Simulation summary

At the r²SCAN+rVV10 level, Ti2ZrMoSe7Te (#6) (remark: doubtful: the cell and its end members may not have kept one structure) shows a mixing enthalpy with respect to Pm Ti2Zr2Se7Te and Pm Ti2Mo2Se7Te of 36.23 meV per atom.